Formula & System & Method & Remark & Result \\
\hline
H interstitial in an amorphous In-Hf mixed oxide (In:Hf = 5:1 by moles of metal) & sample of 18 electron-trapping sites, Fermi energy at the conduction band edge & r²SCAN & a learned potential made the glass; not checked against measurements & percentage of sites whose stable charge state is +1 100 % \\
V_O+H complex in a-InLaO with In:La = 5:1 & sample of 5 electron-trapping sites, Fermi energy at the conduction band edge & HSE06 (relaxed in HSE06) & a learned potential made the glass; not checked against measurements & percentage of sites whose stable charge state is +1 100 % \\
one H atom captured in an O vacancy in a-InWZnO_x (In:W:Zn = 3:1:2) & sample of 12 electron-trapping sites, Fermi energy at the conduction band edge & HSE06 & a learned potential made the glass; not checked against measurements; single trapped electrons weren't searched, and may be lower in hybrids & percentage of sites whose stable charge state is +1 58 %; percentage of sites whose stable charge state is -1 42 % \\
V_O containing one H in a-SnO2 & sample of 12 electron-trapping sites, Fermi energy at the conduction band edge & DD-PBE0 & a learned potential made the glass; not checked against measurements & percentage of sites whose stable charge state is +1 100 % \\
an O vacancy holding one H in amorphous In-Nb oxide (In:Nb = 5:1) & 5 sampled sites that can trap electrons, Fermi level at the conduction band minimum & HSE06 (relaxed in HSE06) & a learned potential made the glass; not checked against measurements; single trapped electrons weren't searched, and may be lower in hybrids & percentage of sites whose stable charge state is +1 100 % \\
V_O+H complex in a-SnZnO with Sn:Zn = 1:2 & sample of 12 electron-trapping sites, Fermi energy at the conduction band edge & DD-PBE0 & a learned potential made the glass; not checked against measurements & percentage of sites whose stable charge state is +1 75 %; percentage of sites whose stable charge state is -1 25 % \\